Calculated properties

Compound  Symmetry  System  Method  Wavenumber of the lowest-lying optical phonon at the Brillouin zone centre (negative if imaginary) [1/cm]
hcp Re  -  +1.5% biaxial strain in the (0001) plane  GGA-PBEsol  92.36
Nb$_{6}$PtPd  P4/mmm  -  PET-OMat-S (machine-learned potential)  63.78
In$_{2}$AlP$_{2}$As  P3m1  -  r²SCAN  47.72
CuPt-ordered InGaSb$_{2}$  -  -  PBE+D3(BJ)  34.45
Pb$_{2}$GeSSe$_{2}$  Immm  -  MACE-MPA-0 (machine-learned potential)  -131.5
cubic Ba$_{2}$BiTaO$_{6}$  -  +0.75% uniaxial strain along [001]  GGA-PBE  -136.7
AuCu$_{2}$In  F$\bar{4}$3m  -  SevenNet-l3i5 (machine-learned potential)  79.41
IrPtO4  Cmmm  -  SevenNet-0 (machine-learned potential)  108.3